DFT results

## rhombohedral CaNi₄O₈ (No. 166)
r2SCAN+SOC results
net magnetization: 0.2 μB/atom

## tetragonal YAu₂Ge₂ (No. 139), 9 GPa
PET-OMat-S (machine-learned potential) results
wavenumber of the lowest-lying optical phonon at the Brillouin zone centre (negative if imaginary): 40.07 cm⁻¹

## KGaSe2 (I-42d)
PET-MAD-S 1.6 (machine-learned potential) results
remark: without LO-TO splitting
highest optical phonon frequency at Γ: 253 cm⁻¹

## Al3GaTe2SeS (Cm)
LAK results
computed VBM–CBM gap: 1.6 eV

## tetragonal YPd₂Si₂ (No. 139), fixed ZrPd₂Si₂ cell
r²SCAN results
N(E) within ~0.2 eV of E_F: 0.501 states/eV per atom

## tetragonal W₅Al (No. 123)
r²SCAN results
N(E) within ~0.2 eV of E_F: 0.925 states/eV per atom

## orthorhombic BaLaCuS₂Te (No. 63)
PET-MAD-S 1.6 (machine-learned potential) results
mean atomic volume: 30 Å^3/atom

## 3R-copper aluminum oxide, -1% axial strain in the [0001] direction
r²SCAN results
mean strain normal to the load axis: 0.237 %

## LaY4Au (P4/mmm)
r²SCAN results
remark: doubtful
electron-phonon resistivity at 300 K: 112 uOhm cm

## tetragonal BaAg₂Pb₂ (No. 139)
HSE results
formation energy per atom: -0.3 eV/atom

## orthorhombic NiCu₂Sn (No. 38)
PET-OMat-S (machine-learned potential) results
bulk modulus B_0: 126 GPa

## tetragonal PdAuAgCu (No. 99)
GGA-PBEsol results
product of resistivity and electron mean free path, averaged over directions: 10.16 10⁻¹⁶ Ω m²
bulk resistivity × MFP, basal plane: 9.736 10⁻¹⁶ Ω m²
bulk resistivity × MFP, c direction: 11.14 10⁻¹⁶ Ω m²
polycrystalline Poisson's ratio ν (Hill average): 0.379
longitudinal wave speed c_L in a polycrystal: 4.077 km/s
S-wave velocity of the polycrystalline material: 1.797 km/s

## CBrN (Pmmn), at 8 GPa
PET-OMat-S+D3(BJ) (machine-learned potential) results
wavenumber of the lowest-lying optical phonon at the Brillouin zone centre (negative if imaginary): 93.57 cm⁻¹

## hexagonal CuZnIn₂ (No. 194)
r2SCAN+SOC results
mean atomic volume: 20 Å^3/atom

## Cu3Au-type Pt₃Sn
sX-LDA results
computed VBM–CBM gap: 0.0 eV

## MgHg5Se4Te2 (P3m1), +1% biaxial strain in the (0001) plane
r²SCAN results
a: 4.487 Å
length of lattice vector c: 21.61 Å
mass per unit volume: 7.044 g cm⁻³
average nearest-neighbor distance: 2.708 Å
min. Te–1NN distance: 2.799 Å
longest Te–X distance (X = first-shell neighbor): 2.859 Å

## tetragonal LuSc₃Zn₂In₂ (No. 107)
GGA-PBEsol results
longitudinal wave speed c_L in a polycrystal: 4.396 km/s
S-wave velocity of the polycrystalline material: 2.458 km/s
Debye temperature (elastic): 298.7 K

## hexagonal ZrAuAl (No. 194), uniaxial [112̄0] strain of +3%, laterally clamped
r²SCAN results
remark: without LO-TO splitting
highest optical phonon frequency at Γ: 316 cm⁻¹

## trigonal Mg₄SSeTe₂ (No. 156)
rSCAN results
harmonic average of the effective mass of holes over crystal directions: 0.555 m_e

## orthorhombic CsAuS (No. 63)
vdW-DF3-opt2 results
computed direct gap E_g,dir: 2.048 eV

## orthorhombic TaMnIrNi (No. 47)
PBEsol+SOC results
N(E) within ~0.2 eV of E_F: 0.800 states/eV per atom
maximum local spin moment: 2.518 μB
magnitude of the largest atomic orbital magnetic moment: 0.032 μB

## MgGeN2 (R-3m)
GGA-PBEsol results
Debye temperature (elastic): 821.6 K

## orthorhombic Cs₂CaI₃Cl (No. 71)
HSE results
remark: doubtful
harmonic average of the effective mass of holes over crystal directions: 1.576 m_e

## cubic CaPdF₆ (No. 225)
r²SCAN results
formation energy per atom: -2.5 eV/atom